| compound | space group | system | functional | remark | result |
|---|---|---|---|---|---|
| HI on Ir(111) with 2.5 Me-amd nm⁻² preadsorbed | - | 1.61 nm² cell, Me-amd: N,N'-dimethylacetamidinate | rev-vdW-DF2 | this method missed its lab check on clean surfaces; an adsorbed state may be short-lived; the clean surface's cell may differ in width; it binds differently on the clean surface | adsorption energy penalty vs. the clean surface (positive = weaker binding) 0.08 eV |
| diamond cubic Si | Fd-3m, cubic | O–Se complex (O_i–Se_Si), ground-state configuration in each charge state | DD-r2SCAN | - | trap level Et − Ev (+/0) 0.88 eV; pressure coefficient of the energy separation from the VBM up to the (+1/0) level -10 meV/GPa; rate of change with pressure of EC − ET for the (+1/0) level -7 meV/GPa |
| baddeleyite-type HfO2 | - | Zr–Ca complex (Zr_Hf–Ca_Hf), charge -1, spin 1/2, about C1 symmetry, nucleus: O with 2 Hf at 2.04 to 2.12 Å, 1 O at 2.13 Å and 1 Ca at 2.36 Å, with the most spin | hybrid DFT (HSE06) | this charge is never the stable one | ¹⁷O HFC principal value Aii (lowest in magnitude) 52.0 MHz; principal component of A(¹⁷O) with the second-largest magnitude 53.9 MHz; largest-magnitude principal value of the ¹⁷O hyperfine tensor -242 MHz; core spin-polarisation contribution to A_iso(¹⁷O) 84.4 MHz |
| α-cristobalite SiO2(101) surface with 4.9 OCH3 groups per nm² | - | Al atom (in AlCl2; bonded to 2 Cl, and to 2 O of the surface) of reacted AlCl3 (split into AlCl2 (on O) and CH3Cl (with CH3 from the slab, with no bond to the surface)), 0.61 nm⁻² coverage | HSE06 ΔSCF on r2SCAN+rVV10 geometries | its lab check passed, but had no case like this; its calibration, in a metal, may not carry over; other products may be lower | Al 2p3/2 BE (vs. E_vac of the adsorbate-free surface, one-point calibration to experiment) 79.76 eV |
| tetragonal polymorph of HfO2 (P42/nmc) with 6.25% of its cation sites taken by Ba and 6.25% by W | - | fully relaxed Hf28Ba2W2O64 supercell, one special quasi-random structure | r2SCAN+rVV10 | not checked against measurements; the tetragonal cell is distorted, and is tetragonal only on average | Hill average of the bulk modulus, KH 202 GPa; modulus of rigidity (Hill average) 59 GPa |
| monoclinic (P21/c) HfO2 with Tb on 6.25% of the cation sites and compensating vacancies on 1.56% of the O sites | - | stress-free, one quasi-random Hf30Tb2O63 cell | HSE06 on r2SCAN+rVV10 geometries | not checked against measurements | total energy relative to the ferroelectric orthorhombic phase (Pca21) -60.5 meV per formula unit |
| W2C | P-31m, trigonal | iridium impurity atoms dissolved, chemical potentials bounded by the elemental phases or spontaneous vacancy formation, competing compounds not considered | RPBE on r2SCAN geometries | not checked against measurements | activation energy for interstitial diffusion at equilibrium under W-rich conditions, referenced to the most stable site 4.99 eV; activation energy for interstitial diffusion at equilibrium under C-rich conditions, referenced to the most stable site 5.04 eV |
| bare Ru(0001) | - | band of the umbrella of CH3 bonded to Si (2 modes per cell) at the reacting site after the step SiMe3* → SiMe2* + Me* (earlier: SiMe3(NMe2) dissociates at its bond to NMe2), 1.0 nm² cell | r2SCAN+rVV10 | such values missed their lab check in r2SCAN+rVV10; the product may have lower forms | intensity-weighted centroid of the harmonic frequencies 1244 cm-1; ν̃_harm with H replaced by ²H 964 cm-1 |
| 2H-AlN | - | Si–Hf complex (Si_Al–Hf_Al), charge +1, spin 1/2, about C1 symmetry, nucleus: Si with 4 N at 1.73 to 1.78 Å, part of the defect, 3.25 Å from the atom with the most spin | hybrid DFT (HSE06) | sensitive to the k-mesh; the isotropic part lacks core polarization | ²⁹Si isotropic hyperfine coupling constant -76.1 MHz; ²⁹Si dipolar hyperfine coupling T (A∥ = a_iso + 2T) -2.90 MHz |
| the reaction SiI2* → SiI* + I* on Si-terminated Mo5Si3(110) | - | - | RPBE//rev-vdW-DF2 | not checked against measurements | ΔrE for separately adsorbed species -0.59 eV |
| 4H-SiC | - | Cl–Al complex (Cl_C–Al_Si), 4H polytype, charge +1, spin 1/2, on the hexagonal site of C and the hexagonal site of Si, about Cs symmetry, nucleus: Al with 3 C at 1.91 Å and 1 Cl at 2.30 Å, part of the defect, 3.88 Å from the atom with the most spin | DD-PBE0 on HSE06 geometries | the isotropic part lacks core polarization | isotropic ²⁷Al HFCC 0.90 MHz; b(²⁷Al) = (A∥ − A_iso)/2 0.11 MHz |
| monoclinic ZrO2 | P21/c, monoclinic | H–Ta complex (H_i–Ta_Zr), charge 0, atom: Zr with 7 O at 2.05 to 2.31 Å and 1 H at 2.34 Å, 2.3 Å from the defect | HSE06 ΔSCF on r2SCAN geometries | such values missed their lab check, which had only other elements | Zr 3d core-level binding energy shift from the defect-free crystal 0.04 eV |
| amorphous In-Zn oxide (In:Zn = 1:3) | - | Zn atom (neighbours O at 1.96, 1.96, 1.97 and 2.04 Å; nearest metal Zn at 3.00 Å), defect-free, quenched sample 6 | r2SCAN ΔSCF | not checked against measurements; a learned potential made the glass | Zn 2p core-level binding energy shift relative to the Zn average in the defect-free film -0.21 eV |
| W(110) slab with a p(2×1) array of O adatoms in threefold-coordinated hollows (½ monolayer) | - | Ru atom (in O2Ru; bonded to 2 O, and to 3 W of the surface) of reacted RuO4 (split into O2Ru (on W) and 2 × O (on W)), 0.88 nm⁻² coverage | r2SCAN ΔSCF on r2SCAN+rVV10 geometries | not checked against measurements; other products may be lower; less sure for a transition metal in a compound | XPS chemical shift of Ru 3d5/2 vs. Ru bonded to 4 O in RuO4(g) (adsorbate-free surface work function added) -11.46 eV; initial-state Ru 3d5/2 binding energy shift (vs. Ru bound to 4 O in gaseous RuO4, work function of the adsorbate-free surface added) -7.23 eV; final-state (FS) term of the Ru 3d5/2 CLS (ref. Ru bound to 4 O in RuO4 gas, adsorbate-free surface WF added) -4.23 eV |
| diamond-cubic Ge | Fd-3m, cubic | In–Ga complex (In_Ge–Ga_Ge), total magnetization (μB): 0 for q = 0, 1 for q = -1 | DD-r2SCAN + one-dimensional multiphonon theory with HSE06 coupling | the pair isn't bound at some charges; from an extrapolated curve; other routes probably dominate; such values missed their lab check badly, and real capture can be far faster | electron capture cross section by direct multiphonon emission at 300 K for the defect in charge state 0 3.7e-20 cm² |
| SiH3N(CH3)2* dissociation to SiH2N(CH3)2* + H* over Si-precovered, Si-terminated TaSi2(10-12) (11.8 adatoms/nm²) | - | A = 1.53 nm² | optB88-vdW//rev-vdW-DF2 | the same calculation in rev-vdW-DF2 missed its lab check on clean surfaces' barriers; the saddle has no imaginary mode on a rigid slab | activation energy (Ea) relative to the adsorbed reactant state 0.73 eV; transition-state energy relative to the gas-phase reactant -0.37 eV |
| the aqueous cleavage of the Si-O bond of SiF-O at a corner of the prism Si6O9, on the edge between its two triangles, whose other corners bear H (a cluster model of SiO2) by acid hydrolysis with H3O⁺ | - | 3 further explicit waters, etchant at 1 mol/L, associative path | ωB97M-V/SMD//B3LYP-D4 | this method missed its lab check; probably too high, as the hydronium must stay beside the bond | electronic complexation energy (reactant complex minus separated reactants) -24.0 kJ mol⁻¹; ΔE‡_el (separated reactants → TS1, Si-O bond formation) -3.2 kJ mol⁻¹; ΔEel (separated reactants → INT1 adduct) -9.8 kJ mol⁻¹; electronic energy of transition state 2, where the silicon–oxygen bond forms, relative to infinitely separated reactants 27.7 kJ mol⁻¹; relative electronic energy of the second intermediate (adduct, separated reactants set to zero) 6.8 kJ mol⁻¹; electronic energy of the third saddle point (H transfer) relative to the separated-reactant limit 26.4 kJ mol⁻¹ |
| bixbyite In2O3 | Ia-3, cubic | vacancy–Zn complex (V_In–Zn_In), on In bonded to 6 O at 2.18 Å on average and In bonded to 6 O at 2.19 Å on average, magnetization 0 μB per cell at charge -2 and 1 μB per cell at charge -3, not the lowest-energy form at charge -2 | DD-r2SCAN | one charge is never the lowest (negative U); a lower electronic state was found; the pair isn't bound at some charges; one vibration describes it poorly; from an extrapolated curve; such values missed their lab check | S (q = -3, from the q = -2 geometry) 120 |
| β-Ga2O3 | C2/m, monoclinic | N–Hf complex (N_O–Hf_Ga), ground-state configuration in each charge state | DFT (r2SCAN) | not checked against measurements | defect relaxation volume for q = 0 10.4 Å3; slope of the defect formation energy versus biaxial strain in the (001) plane (tensile positive) for charge state 0 -173 meV/%; slope of defect formation energy vs. axial tensile strain, uniaxial stress in the [100] direction, q = 0 -41 meV/% |
| RuTi | Pm-3m, cubic | migration of the N interstitial, N2 atmosphere at 1 bar, treated as a dilute solid solution with no compound precipitation | PBEsol + harmonic transition-state theory on rescaled r2SCAN geometries and vibrations | not checked against measurements | log₁₀ of the permeability Φ (atoms m⁻¹ s⁻¹) at 800 °C 11.0 |
| CdTe | F-43m, cubic | one-dimensional strain normal to (100), laterally clamped | DFT (r2SCAN) | past the first instability in r2SCAN | in-plane normal stress along [010] at maximum stress (tension positive) 3.24 GPa; in-plane normal stress component orthogonal to [010] at the stress maximum (positive if tensile) 3.24 GPa; minimum Cd–Te distance at maximum stress among atoms that are neighbors in the unstrained crystal 3.35 Å; d_max(Cd–Te) at peak stress over pairs that are neighbors at zero strain 3.35 Å |
| reactant complex of the gas-phase ligand exchange Sb(N(CH3)2)3 + SiH2Cl2 → Sb(N(CH3)2)2Cl + SiH2ClN(CH3)2 | - | total electron spin 0 | PW6B95-D3(BJ)//ωB97X-D3(BJ) | not checked against measurements | enthalpy minus the summed enthalpies of the isolated reactants, all at 298 K -39.6 kJ mol⁻¹ |
| HfO2:Al,V (9.38 and 9.38 cat%, respectively) in the monoclinic P21/c phase | - | fully relaxed Hf26Al3V3O64 supercell, one special quasi-random structure | r2SCAN+rVV10 | - | effective coordination number of Al 5.1; mean bond length around Al 1.893 Å; effective coordination number of Hf 6.4; mean bond length around Hf 2.108 Å; effective coordination number of V 4.5; mean bond length around V 1.806 Å |
| adsorbed RhCl3 on Rh(100) | - | - | detailed balance with unit sticking on rev-vdW-DF2 | this method missed its lab check on binding energies; a pose with a barely broken bond is lower; some starts fell apart, so it may be short-lived | log10 k_des(200 °C) in s⁻¹ -35.6; log10 k_des(300 °C) in s⁻¹ -26.1; log10 k_des(400 °C) in s⁻¹ -19.6 |